Computed values

InGaZnO4 in a low-density amorphous state at 5.24 g/cm³, Zn atom (bonded to 4 O; 2.99 Å from the defect) at an O vacancy (charge 0; the missing O was bonded to 1 In, 1 Ga and 1 Zn; nearest metals Ga at 1.5 Å, Zn at 1.7 Å, In at 2.3 Å, Zn at 3.0 Å and Zn at 3.2 Å) / HSE06 on r2SCAN geometries (remark: such values missed their lab check; a learned potential made the glass; the structure isn't a minimum in HSE06) / quadrupole coupling C_Q of ⁶⁷Zn: -17.3 MHz